Simulation summary

gaseous TaH2Cl3, name: trichlorodihydridotantalum by ωB97X-D3(BJ) => r(Ta-H) (center to ligand) 1.736 Å, minimum Ta–Cl distance between central atom and ligand 2.266 Å, longest Ta–Cl distance from the central atom to a ligand 2.281 Å, smallest ∠(Cl–Ta–Cl) 102 degrees, largest angle subtended at Ta by two Cl atoms 156 degrees, smallest Cl–Ta–H valence angle 84 degrees
gaseous TaH2F2⁻, singlet, anion of: difluorodihydridotantalum by ωB97X-D3(BJ) (remark: a ground state's spin is unsure) => r(Ta-H) (center to ligand) 1.818 Å, r(Ta-F) (center to ligand) 1.917 Å, F–Ta–F angle 167 degrees, smallest F–Ta–H valence angle 92 degrees, θ_max(F–Ta–H) 93 degrees, H–Ta–H angle 134 degrees
gas-phase ligand exchange between TaCl5 and AlH3 to form TaHCl4 and AlH2Cl by ωB97X-D3(BJ) => newly formed Ta–H bond distance in product 1 1.73 Å, first-product Mayer bond order for the newly created Ta–H bond 0.96, Hirshfeld stockholder charge on the first product's tantalum atom 0.58 e, newly formed Al–Cl bond distance in product 2 2.10 Å, Mayer bond index for the Al-Cl bond formed in the second product 1.18, partial atomic charge of aluminum in the second product (Hirshfeld method) 0.52 e
gaseous TaH2F2⁺, singlet, cation of: difluorodihydridotantalum by ωB97X-D3(BJ) => r(Ta-H) (center to ligand) 1.735 Å, r(Ta-F) (center to ligand) 1.795 Å, F–Ta–F angle 115 degrees, angle F-Ta-H 108 degrees, H–Ta–H angle 111 degrees